We ran DFT (PBEsol) on VPd2Au(11-20) surface [R3m] (8.3-Å-thick slab) and found that its specific surface energy is 1.8 J/m2.

When MgSnP(10-11) surface [R-3m] (7.6-Å-thick slab) is calculated with HSE06 hybrid DFT (remark: doubtful: it includes the strain energy of another functional's geometry), the specific surface energy is 0.7 J/m2.

We ran DFT (PBEsol) on the (101) surface of Ta5RhPt4 [P4/mmm] (5.5 Å film) and found that its specific surface energy is 2.8 J/m2.

We ran r2SCAN meta-GGA on NiSe2(001) surface [I4_1/amd] (9.7-Å-thick slab) and found that its specific surface energy is 0.4 J/m2.

We ran r²SCAN+SOC on BaAuGa2(001) surface [Cmcm] (10.8-Å-thick slab) (remark: doubtful: it includes the strain energy of another functional's geometry) and found that its specific surface energy is 0.8 J/m2.

We ran DFT-LDA on the (110) surface of ScNi2Zn [P4/mmm] (11.0 Å film) (remark: doubtful: it includes the strain energy of another functional's geometry) and found that its specific surface energy is 1.5 J/m2.

We ran OFR2 on CaCuPtGe2(100) surface [I-4m2] (8.4-Å-thick slab) (remark: doubtful: it includes the strain energy of another functional's geometry) and found that its specific surface energy is 1.0 J/m2.

We ran r2SCAN meta-GGA on Sc4TiN4(100) surface [I4/m] (13.9-Å-thick slab) and found that its specific surface energy is 2.0 J/m2.